First-principles data

We ran DD-r²SCANH on ScAgS2 in P-421m (on the lattice of ScAgSe2) and found that its theoretical E_g (direct) is 1.736 eV.
When NiMo in Pmma is calculated with MACE-MPA-0 (machine-learned potential) (remark: without LO-TO splitting), the top zone-centre optical mode is 201 cm⁻¹.
We ran HISS on ordered AlP0.25As0.5Sb0.25 in P-4m2 (lattice parameters set to Ga4PAs2Sb values) and found that its theoretical E_g (direct) is 1.878 eV.
We ran optPBE-vdW on OsLaSi3 in I4mm and found that its DOS near E_F (about ±0.2 eV) is 0.389 states/eV per atom.
When AgTiHf in P4/nmm is calculated with DFT-HSE06, the elastic stiffness coefficient c33 is 152.1 GPa, the elastic stiffness coefficient c44 is 84.19 GPa, the polycrystalline Poisson's ratio ν (Hill average) is 0.277, the longitudinal sound velocity v_l (polycrystalline) is 4.508 km/s, the v_t (polycrystal) is 2.505 km/s and the elastic Debye temperature θ_D is 311.7 K.
When FeNaS3 in R-3 (+2% biaxial strain parallel to (0001)) is calculated with DFT-PBEsol, the lowest ω_opt(Γ) (< 0 if imaginary) is 61.71 cm⁻¹.
We ran Stillinger-Weber (force field) on ordered Hg0.2Zn0.8S0.6Te0.4 in Imm2 and found that its incompressibility is 82 GPa.
We ran DFT-r2SCAN on Ga4PSb3 in R3m and found that its DOS near E_F (about ±0.2 eV) is 0.033 states/eV per atom.
We ran SevenNet-0 (machine-learned potential) on ZrHf5O6 in P-6 and found that its lowest ω_opt(Γ) (< 0 if imaginary) is 82.73 cm⁻¹.
When ordered AgAlS0.5Se1.5 in C2 is calculated with mBJ, the theoretical band gap is 2.48 eV.
We ran DFT-r2SCAN on InNi2Sc in Immm and found that its a-axis length is 4.397 Å, its cell length b is 4.398 Å, its lattice parameter c is 6.224 Å, its crystal density is 7.646 g/cm³, its average nearest-neighbor distance ⟨d_NN⟩ is 2.693 Å and its average distance from In to its 8 nearest neighbors is 2.694 Å.
When Cu4AuHf in F-43m is calculated with WC, the DOS near E_F (about ±0.2 eV) is 0.524 states/eV per atom.
When Ir4Fe in R-3m is calculated with PBEsol+SOC, the net spin moment is 0.50 μB per atom.
We ran DFT-HSE06 on PbAuAs in R3m (remark: doubtful: it includes the strain energy of another functional's geometry) and found that its enthalpy of formation is 0.13 eV/atom.
When ordered GaP0.25As0.25Sb0.5 in R3m (1.5 GPa) is calculated with DFT-PBEsol, the lowest ω_opt(Γ) (< 0 if imaginary) is 37.31 cm⁻¹.
When Ag3Ni2Ti3 in P-62m is calculated with optPBE-vdW, the cell volume per atom is 15.7 Å³/atom.